Simulation summary

Crystal  Case  Theory  Remark  Result
amorphous Si₃N₄ surface with 4.3 NH₂ nm⁻² and 4.3 NH nm⁻²  reaction [C5H7O2]* + Mo(C6H6)2 → [C5H7O2]Mo(C6H6)* + C6H6 at a full inhibitor layer of acetylacetone (enol) (bound by Hacac + NH2* → C5H7O2* + NH3; 3.4 per nm²), less one molecule per cell,, 1.16 nm² cell  HSE06-D3(BJ)//r2SCAN+rVV10  not checked against measurements; from a constrained structure, not a true saddle; its edge-sharing tetrahedra may be unusually reactive; one patch of a glass that a learned potential made; the slab has a lower form  surface reaction barrier starting from the adsorbed state 1.65 eV
amorphous Al2O3 with 7.2 OH per nm²  reaction O-H* + Si3H8 → O-SiH(SiH3)2* + H2, 1.11 nm² cell  rev-vdW-DF2//r2SCAN+rVV10  r2SCAN+rVV10 missed its lab check on barriers; a higher saddle may lie on the way; an unconfirmed saddle; includes a surface proton's move; one patch of a glass that a learned potential made; other bonds change too; the slab has a lower form  surface reaction barrier starting from the adsorbed state 1.16 eV
clean (0001) surface of ruthenium  reaction Ru(acac)3 → C15H20O6Ru* + H* (by C-H scission; Ru(acac)3 = tris(acetylacetonato)ruthenium), 1.57 nm² cell  rev-vdW-DF2//r2SCAN+rVV10  r2SCAN+rVV10 missed its lab check on barriers; crowded by its periodic images; the adsorbed molecule has a nearly broken bond  surface reaction barrier starting from the adsorbed state 1.13 eV
TiN(111) ending in a complete oxygen layer at the would-be nitrogen sites, with every third O atom bonded to H  reaction O-H* + Hf(MeCp)2Me(OMe) → O-Hf(MeCp)2(OMe)* + CH4 (Hf(MeCp)2Me(OMe) = methoxo(methyl)bis(methylcyclopentadienyl)hafnium), 1.62 nm² cell  rev-vdW-DF2//r2SCAN+rVV10  r2SCAN+rVV10 missed its lab check on barriers; a lower path may exist  surface reaction barrier starting from the adsorbed state 0.98 eV; energy of the transition state with respect to the separated reactants -0.15 eV